fluorite-type platinum dialuminide; EAM (force field); elastic constant C11 132.5 GPa; elastic constant C12 112.2 GPa; elastic constant C44 -21.98 GPa
FeNiTe2 (P-3m1); SevenNet-0 (machine-learned potential); elastic constant C11 116.1 GPa; elastic constant C12 74.68 GPa; elastic constant C13 66.60 GPa; elastic constant C33 158.4 GPa; elastic constant C44 6.67 GPa